Q: What does r²SCAN ΔSCF give for a hydroxyl's O at an O vacancy holding two H (charge +2) in amorphous In-Zn oxide (In:Zn = 1:1) (remark: a learned potential made the glass; without the cell's charged background, about 0.2 eV higher per unit of positive charge; some sites aren't minima in HSE06)?
A: The O 1s BE shift vs. the defect-free film's O mean (average of 4 sites) is 1.48 eV, the O 1s chemical shift with respect to the average O 1s binding energy in the defect-free film, lowest of 4 sites is 1.31 eV and the Eb(O 1s, highest of 4 sites) − Eb(O 1s, defect-free film mean) is 1.88 eV.

Task: estimate the HSE06 result for the carbon interstitial (C_i) in the vicinity of the SiO2–4H-SiC(11-20) interface (0.8 Å into the amorphous SiO2 from interface 1, bonded to 1 C + 1 O at charge +2, bonded to 1 C + 1 O + 1 Si at charge 0) (remark: one site in one model; this method missed its lab check).
Answer: (+2/0) charge transition level above the VBM of 4H-SiC 1.30 eV, EC − E(+2/0) for 4H-SiC 1.83 eV, trap energy ET − EV for the +2/0 transition, with respect to the a-SiO2 valence band 3.69 eV and CTL (+2/0) depth below the a-SiO2 CBM 3.78 eV

Task: estimate the ωB97M-V//ωB97X-D3(BJ) result for the gas-phase dissociation Ta(O)Me⁻ → TaO + CH3⁻ (remark: not checked against measurements).
Answer: E_diss at 0 K 3.79 eV

Task: estimate the ωB97X-D3(BJ) result for the transition state of the gas-phase protolysis Ni(tmeda)Cl2 + HCOOH → Ni(tmeda)(HCOO)Cl + HCl (triplet path; tmeda: tetramethylethylenediamine).
Answer: forming H–Cl bond length 1.33 Å and forming-bond H-Cl Mayer BO 0.84

Q: What does ωB97X-D3(BJ) give for the product complex of the gas-phase ligand exchange Nb((CH3)3CN)(N(CH3)2)3 + AlCl3 → Nb((CH3)3CN)(N(CH3)2)2Cl + Al(N(CH3)2)Cl2 (singlet)?
A: The Al–N distance (bond formed in the reaction) is 1.89 Å and the Al-N Mayer bond order (bond formed by the reaction) is 0.74.

Task: estimate the PBEsol (partly with r²SCAN force constants) + T-matrix and Boltzmann transport result for a vacancy on O's site in β-Ga2O3 (C2/m) (threefold (two octahedral Ga neighbors) O site, charge +2, no free-carrier scattering, 1e20 defects/cm³, averaged over directions) (remark: the same calculation in r2SCAN missed its lab check on dopants that give free carriers; the defect's scattering is probably a little low; a lower structure may have been missed; this charge state may not be the stable one).
Answer: κL at 200 K 16.9 W/(m·K), κL at 400 K 9.28 W/(m·K) and κL at 600 K 6.54 W/(m·K)

Q: What does CCSD(T)//ωB97X-D3(BJ) give for gaseous AsH(OH) (name: hydrido(hydroxo)arsenic) (remark: not checked against measurements)?
A: The vertical ionization energy is 8.36 eV, the adiabatic ionization potential is 8.27 eV, the vertical first electron affinity is 0.65 eV, the adiabatic electron affinity (AEA) is 0.96 eV and the vertical electron detachment energy of the anion is 1.17 eV.

Q: What does r²SCAN on r²SCAN+rVV10 geometries give for a C atom (in C4F6, which has no bond to the surface; bonded to F and 2 C; one of 2 alike) of reacted octafluorocyclobutane (split into C4F6 (with no bond to the surface) and 2 × F (on Si)) on bare Si(100) in the p(2×2) buckled-dimer reconstruction (coverage 0.85 per nm²) (remark: other products may be lower)?
A: The net Bader charge of the carbon atom in the ground state is 0.70 e.

Q: What does LAK on r²SCAN geometries give for a Ga atom (neighbours O at 1.83, 1.84 and 1.86 Å; H at 1.59 Å; nearest metal Zn at 2.91 Å; 1.59 Å from the defect) at an O vacancy holding one H (charge -1; as H on metal; the missing O was bonded to 1 In, 1 Ga and 1 Zn; nearest metals Ga at 1.8 Å, Zn at 2.1 Å, In at 2.6 Å, Zn at 2.7 Å and Zn at 3.3 Å) in amorphous InGaZnO4 (remark: such values missed their lab check; a learned potential made the glass; it may ionize in a larger cell; metals trap two of the electrons, and in HSE06 such forms are almost never as stable as charge +1; includes a lasting rearrangement of the glass)?
A: The C_Q(⁷¹Ga) is -12.1 MHz and the EFG tensor asymmetry is 0.74.

Q: What does transition-state theory on PBE0-D3(BJ) with Lindemann falloff give for the gas-phase reaction SiH3OH → SiHOH + H2 (remark: the same calculation in ωB97M-V missed its lab check on main-group rates)?
A: The log10 k (s⁻¹) at 300 °C in 100 Pa N2 is -10.1.

Q: What does optB88-vdW//r²SCAN+rVV10 give for the reaction Hf(OiPr)4 → C12H27HfO4* + H* (by C-H scission; Hf(OiPr)4 = tetraisopropoxohafnium) at a full inhibitor layer of aniline (bound by aniline → C6H6N* + ½ H2; 2.0 per nm²) on bare W(110) (1.48 nm² cell) (remark: not checked against measurements)?
A: The ETS − E(separated reactants) is -0.41 eV, the barrier height measured from the adsorbed state is 1.61 eV and the ΔETS = ETS(with inhibitor) − ETS(without inhibitor), best site on each surface is 2.46 eV.

Q: What does LDA give for Ga-doped antipolar orthorhombic Pbca Hf0.5Zr0.5O2 with 6.25% Ga on the cation sites and 1.56% charge-compensating O vacancies on the O sites (clamped to the polar phase's (001) plane at +2% biaxial strain, in its own lowest orientation, one quasi-random Hf15Zr15Ga2O63 cell) (remark: not checked against measurements)?
A: The min(apc, bpc, cpc) is 4.880 Å, the intermediate pseudocubic lattice parameter is 5.085 Å and the max(apc, bpc, cpc) is 5.289 Å.

Task: estimate the CCSD(T)//PBE0-D3(BJ) result for the gas-phase reaction ZrEt4 + NH3 → ZrEt3(NH2) + C2H6 (remark: not checked against measurements; the barrier from the reactants' complex may be much higher).
Answer: ΔH^‡ at 298 K for one step, referenced to isolated reactants 14.4 kJ mol⁻¹

Q: What does transition-state theory on rev-vdW-DF2//r²SCAN+rVV10 give for the reaction C6H11O* + H2 → C6H12O + H* at a full inhibitor layer of 3-hexyne (bound by hexyne + H* → C6H11*; 2.8 per nm²) on Cu2O(100) with 5.6 bridging OH per nm² (a model of copper's native oxide) (1.43 nm² cell, gas at 10 Pa) (remark: r2SCAN+rVV10 missed its lab check on layers' densities and losses; an unconfirmed saddle; with estimated vibrations)?
A: The base-10 logarithm of the per-site net rate in s⁻¹ at 150 °C, assuming no competing reactions is -7.9, the base-10 logarithm of the per-site net rate in s⁻¹ at 250 °C, assuming no competing reactions is -5.6, the base-10 logarithm of the per-site net rate in s⁻¹ at 350 °C, assuming no competing reactions is -4.2 and the base-10 logarithm of the per-site net rate in s⁻¹ at 450 °C, assuming no competing reactions is -3.2.

Task: estimate the r²SCAN ΔSCF on r²SCAN+rVV10 geometries result for an I atom (bonded to Hf, and to 3 Ir of the surface) of intact adsorbed HfI4 on Ir(111), with a quarter layer of O in fcc hollows (2×2) (coverage 0.98 per nm²) (remark: its lab check passed, but had no case like this; partly dissociated, with a bond stretched by over 18%; at best metastable, as a reacted form is lower; a bond of the surface opens).
Answer: I 3d5/2 core-level binding energy (CLBE, Fermi-level reference, aligned to one measured peak) 619.68 eV

Task: estimate the ωB97M-V/C-PCM//B3LYP-D4 result for nucleophilic cleavage of the Ge–H bond in Ge(GeH3)2(OH)–H (a cluster model for Ge) by the F⁻ anion in aqueous media (3 further explicit waters, etchant at 1 mol/L, direct path with no adduct) (remark: this method missed its lab check; the change with temperature is unreliable; rough, as its top isn't a saddle; ωB97M-V's barriers for Ge and SiGe are far above those from measured etch rates).
Answer: log10 of the Eyring rate constant per bond (s⁻¹) at 80 °C and 1 M etchant -9.8